{"compound": "alpha-GeSe", "space_group": "Pnma", "system": "carriers: electrons", "method": "HSE06", "effective mass m* of electrons along the axis of smallest mass from the HSE06 hybrid functional [m₀]": 0.06, "HSE06 conduction-band effective mass in the heavy-mass direction [m₀]": 0.62, "assured DOS mass md* for electrons from HSE06 [m₀]": 0.15, "electron Fermi-surface complexity factor calculated with the HSE06 hybrid functional": 1.6, "assured electron complexity factor (HSE06)": 1.6, "smallest HSE06-calculated vertical energy difference between the electron band and the next band near the CB edge [eV]": 0.92}
{"compound": "Ge₂SeS", "space_group": "P2₁/m", "system": "carriers: electrons", "method": "HSE06", "effective mass m* of electrons along the axis of smallest mass from the HSE06 hybrid functional [m₀]": 0.23, "HSE06 conduction-band effective mass in the heavy-mass direction [m₀]": 0.67, "assured DOS mass md* for electrons from HSE06 [m₀]": 0.61, "electron Fermi-surface complexity factor calculated with the HSE06 hybrid functional": 6.1, "assured electron complexity factor (HSE06)": 3.1, "smallest HSE06-calculated vertical energy difference between the electron band and the next band near the CB edge [eV]": 0.02}